1. MgInGaF6 [P312, No. 149]: r²SCAN F c-axis RMS displacement at 298 K 0.153 Å, u_rms of F perpendicular to c at 298 K 0.131 Å
2. MgHg3S4 [P-43m, No. 215], Mn_Mg, in the growth that favours it most: r²SCAN+rVV10 with HSE06 band edges formation energy with the Fermi level at midgap -0.07 eV
3. Ba6Sc2Al4O15 [P2/c, No. 13], Sc_Al, site 4g at 0.25 0.25 0.05, in the growth that favours it most: r²SCAN with HSE06 band edges (remark: further charges may be stable) formation energy with the Fermi level at midgap 0.48 eV
4. Hf2ON2 [P1]: r²SCAN with HSE06 band edges p-type Fermi-level pinning energy relative to the valence band maximum 1.85 eV, depth of the n-type pinning level below EC 1.05 eV